DFT results

* the gas-phase dissociative electron attachment e⁻ + GeH2(py) → GeH(py) + H⁻, py: pyridine: PBE0-D3(BJ)//ωB97X-D3(BJ) (remark: not checked against measurements) thermochemical reaction threshold ΔE(0 K) 2.12 eV
* amorphous InGaZnO4 (cooled at 270 K/ps), H atom (neighbours In at 1.92 Å (which has 4 O), In at 2.06 Å (4 O); nearest O at 2.62 and 2.74 Å) at an O vacancy holding one H (charge +1; as H on metal; the missing O was bonded to 2 In and 2 Zn; nearest metals In at 1.9 Å, In at 2.4 Å, Zn at 2.8 Å, Zn at 2.8 Å and Zn at 3.0 Å): HSE06 on r2SCAN geometries (remark: such values missed their lab check, which had only other elements; a learned potential made the glass) ²H NMR quadrupolar coupling parameter C_Q 0.031 MHz, electric field gradient asymmetry parameter 0.79
* β-gallium(III) oxide (C2/m, monoclinic), C_{O}-Cl_{O} associate, charge -1, on the O site with 4 Ga at 1.87 to 2.07 Å and the O site with 3 Ga at 1.84 to 1.94 Å: r2SCAN (remark: such values missed their lab check) initial-state contribution to the O 1s XPS binding-energy shift from the pristine crystal, averaged over 2 atoms 2.5 Å from the defect centre -1.10 eV, initial-state contribution to the O 1s XPS binding-energy shift from the pristine crystal, averaged over 2 atoms 2.8 Å from the defect centre -0.51 eV, initial-state contribution to the O 1s XPS binding-energy shift from the pristine crystal, averaged over 2 atoms 3.8 Å from the defect centre -0.40 eV, initial-state contribution to the O 1s XPS binding-energy shift from the pristine crystal, averaged over 2 atoms 3.9 Å from the defect centre -0.58 eV, initial-state O 1s core-level shift ΔEB with respect to the perfect crystal for the atom at 4.4 Å from the defect centre -0.07 eV
* 4H-SiC (P63mc), Al on Si's site next to interstitial C, 4H polytype, charge -1, Cs symmetry, local vibrational mode: the highest of 2, mainly a stretch of C-C: r2SCAN proportion of the vibrational mode's kinetic energy localised on one carbon atom 1.35 Å from the defect's carbon 0.49, fraction of the mode's kinetic energy localized on the defect's C atom 0.49, angle between the c axis and the displacement of the defect C atom 82 °
* a free-standing (0001) film of 4 cation layers cut from wurtzite (P63mc) AlN, 2×2 cell, with 3 × (OH⁻ added on the positive face and H⁺ added on the negative face) per 33 Å² cell: r2SCAN+rVV10 (remark: not checked against measurements) average M–N_3c bond length on the negative polar face 1.81 angstrom, mean QTAIM charge of N coordinated by 3 cations at the negative-polarization surface -2.36 e, average cation–NH bond length for 3-fold coordinated NH on the negative polar surface 1.90 angstrom, Bader charge averaged over NH species bonded to 3 cations at the surface with negative bound charge -1.63 e
* atomic O adsorbed on amorphous Si2N2O with 1.7 NH2, 3.4 OH and 3.4 NH per nm², coverage 0.85 per nm²: r2SCAN+rVV10 (remark: one small patch, and a learned potential made the glass; the surface is metastable, as it has a lower form; a bond of the surface opens) surface deformation energy 2.14 eV, interaction energy of adsorbate and substrate frozen in their adsorbed geometries -5.60 eV, ΔEc,nl on adsorption (nonlocal dispersion term) -0.12 eV, zero-point energy change upon adsorption (ΔZPE) 0.10 eV, largest harmonic wavenumber of the adsorbed species 931 1/cm
* As_2O≡Ga• centre near the interface of Al₂O₃ on Ga-terminated GaAs(001), 0.5 Å into the GaAs from interface 2, the lower cation-terminated (001) face of GaAs against Al2O3, total charge 0, reaction: Ga• + H2 → Ga-H + H: r2SCAN+rVV10 + transition-state theory with a kT/h prefactor (remark: one path at one site in one model; the released atom ends up bonded, not free; not checked against measurements) common logarithm of the forward rate coefficient in s⁻¹, with zero-point correction, at 125 °C 6.8, common logarithm of the forward rate coefficient in s⁻¹, with zero-point correction, at 400 °C 9.5, log10(k_reverse [s⁻¹]) at 125 °C, incl. ZPE 8.0, log10(k_reverse [s⁻¹]) at 400 °C, incl. ZPE 10.2
* clean Mo(110) surface, Si atom (in SiH; bonded to H, and to 4 Mo of the surface) of reacted SiH4 (split into SiH (on Mo) and 3 × H (on Mo)), coverage 0.89 per nm²: RPBE ΔSCF on r2SCAN+rVV10 geometries (remark: not checked against measurements; other products may be lower) Si 2p3/2 binding energy shift relative to Si bonded to 4 H in gas-phase SiH₄, with the work function of the adsorbate-free surface added -3.66 eV
* isolated neutral B–Pt atom pair, lowest electronic state found, relative to the separate atoms: scalar-relativistic ωB97M-V (remark: not checked against measurements; lacks spin-orbit coupling, which matters here) E_int at R = 0.8 Å 116.7 eV, E_int at R = 0.9 Å 66.26 eV, E_int at R = 1 Å 36.80 eV, E_int at R = 1.1 Å 19.30 eV, E_int at R = 1.2 Å 8.755 eV, E_int at R = 1.3 Å 2.362 eV
* amorphous multicomponent oxide with In, Ga and Zn cations in a mole ratio of 1:3:2, Ga atom (bonded to 4 O; 2.74 Å from the defect) at an O vacancy (charge 0; the missing O was bonded to 2 In and 1 Ga; nearest metals Ga at 1.6 Å, In at 1.7 Å, In at 2.2 Å, Zn at 2.7 Å and Ga at 2.7 Å): LAK on r2SCAN geometries (remark: such values missed their lab check; a learned potential made the glass) ⁷¹Ga quadrupolar coupling constant C_Q 20.5 MHz
* Ta-doped SnO₂ (P42/mnm, 2.08% of Sn sites substituted, 5.7×10²⁰ cm⁻³), periodic array of neutral dopants, at the undoped r2SCAN lattice, no spin-orbit coupling: TASK on r2SCAN geometries (remark: the same calculation in HSE06 missed its lab check) EF − E_VBM 3.509 eV, shift of the absorption edge to higher energy 0.985 eV, electron conductivity effective mass 0.365 m_e, intraband plasma frequency 1.47 eV
* gas-phase ion-pair formation e⁻ + InMe2(SiH3) → InMe(SiH3)⁺ + CH3⁻ + e⁻: CCSD(T)//ωB97X-D3(BJ) (remark: not checked against measurements) thermochemical reaction threshold ΔE(0 K) 8.54 eV
* O-deficient, B-doped monoclinic ZrO₂ (P21/c), 6.25% of cation sites holding B and 1.56% of O sites empty for charge neutrality, stress-free, one quasi-random Zr30B2O63 cell: r2SCAN+rVV10 (remark: not checked against measurements) mean optical dielectric constant 4.70
* isolated neutral Mo–Cd atom pair, lowest electronic state found, relative to the separate atoms: scalar-relativistic MP2 (remark: not checked against measurements) E_int at R = 1.5 Å 29.93 eV, E_int at R = 1.6 Å 20.81 eV, E_int at R = 1.8 Å 9.662 eV, E_int at R = 2 Å 4.194 eV, E_int at R = 2.2 Å 1.571 eV, E_int at R = 2.4 Å 0.370 eV
* gaseous InH2Br, name: bromodihydridoindium: CCSD(T)//ωB97X-D3(BJ) (remark: not checked against measurements) ionization energy without geometry relaxation 10.21 eV, adiabatic ionization energy (AIE) 9.77 eV, VEA 0.50 eV, EA_ad 1.12 eV, anion vertical detachment energy 1.97 eV
* zero-bias junction of FE Hf₀.₅Zr₀.₅O₂(001) (Pca2_1) with Hf-terminated HfN(111) on both sides, 8 cation planes thick, ordered alloy, rock-salt HfN strained to fit the film, abrupt single-domain model, polarization counted from cubic fluorite: r2SCAN+rVV10 (remark: not checked against measurements; the film became distorted at an interface) mean bulk cation–anion polar displacement along the out-of-plane direction 0.29 angstrom